According to r²SCAN+rVV10 with HSE06 band edges, a fcc Pd (110)/monoclinic MgV₂O₆ (001) stack (remark: this method failed a lab check: a barrier's change between two metals on one substrate) has an n-type Schottky barrier height of 1.02 eV and a p-type Schottky barrier height of 2.96 eV.
At the r²SCAN with HSE06 band edges level, the Sb/Si (110) interface shows an n-type Schottky barrier height of 0.450 eV and a p-type Schottky barrier height of 0.669 eV. When Sb on Si is measured, the Schottky barrier for electrons is 0.3 eV (100 to 200 K, n-type, polycrystalline contact, (111) and (100) faces, C-V) and the Schottky barrier for holes is 0.6 eV ((111) face, p-type Si, core-level photoemission).
According to r²SCAN+rVV10, an α-NdB₃O₆ (101̄)/cubic SrTiO₃ (100) junction has an ideal work of separation (W_sep) of 1.03 J m⁻², a shortest interatomic distance across the interface of 1.49 angstrom and an interface dipole potential step ΔV of -0.102 eV.
At the r²SCAN+rVV10 level, Ni (001) in contact with rutile-type GeO₂ (101) (remark: this method failed a lab check: a work of adhesion's change between two substrates) shows a separation work of 2.21 J m⁻², an adhesion energy Wad (capped at twice the metal's surface energy) of 2.21 J m⁻² and a θc of 104 °.